[DD-PBE0 on HSE06 geometries] α-Al2O3, substitutional manganese on the aluminum site (MnAl), charge -1, spin 5/2, about C3 symmetry, nucleus: Al with 6 O at 1.90 to 1.93 Å, 2.76 Å from the atom with the most spin (remark: the isotropic part lacks core polarization): ²⁷Al isotropic hyperfine coupling constant = -0.69 MHz, ²⁷Al anisotropic hyperfine constant b (A∥ = a + 2b) = 0.87 MHz